DFT results

[PBEsol] HgMg2S2Se (Cm, monoclinic): mean electron mass = 0.11 electron masses
[LDA] NaAlSe2 (C2/m, monoclinic), neutral Se vacancy (4-fold site), 32-atom simulation cell, with respect to the elemental phases (remark: doubtful: it includes the strain energy of another functional's geometry): defect formation energy = 3.09 eV
[BEEF-vdW] Hf3TaS2Se6 (P2/m, monoclinic), two-dimensional (2D) nanosheet, layer count 2: work function = 5.22 eV
[PBEsol] Ni3AgAl4(11-20) slab (R3m, rhombohedral), 5.4 Å thick film: work function = 4.36 eV